Computed values

Compound; Symmetry; Case; Method; Remark; Result; measured
TiTa₂NbC₄(110); No. 99; 8.8 Å film; HSE06; doubtful; work function 3.49 eV; -
ordered GaP₀.₅As₀.₅; No. 6; Se substitutional on P (site 2 of 4), 25% Se; LDA; -; "calculated widest DOS gap near the Fermi level E_F 0.278 eV; calculated highest occupied to lowest unoccupied eigenvalue gap 0.000 eV"; undoped GaP0.5As0.5 (alloy, F-43m): band gap = 2.05 eV